DFT results

| compound | system | method | remark | core-level Mo 3d5/2 binding energy (from the Fermi level, calibrated to one measured line) [eV] | core-level Mo 3d5/2 binding-energy shift (relative to the substrate's own line) [eV] |
|---|---|---|---|---|---|
| bare Mo(110) | surface Mo atom (bonded to 10 Mo, and to As of the adsorbate; level with the adsorbate-free surface's top heavy atom; one of 2 alike) beside reacted AsH3 (split into As (on Mo) and 3 × H (on Mo)), coverage 0.89 per nm² | PBEsol ΔSCF on r2SCAN+rVV10 geometries | its lab check passed, but had no case like this; other products may be lower | 227.72 | -0.18 |